DFT-r2SCAN gives Mn₅B₆(131) in Cmmm, No. 65 (remark: on (131), O next to Mn, H to B and Mn, at a higher saddle than the lowest, with the bond at 1.44 Å) a transition-state energy for splitting H2O in r2SCAN of 0.294 eV.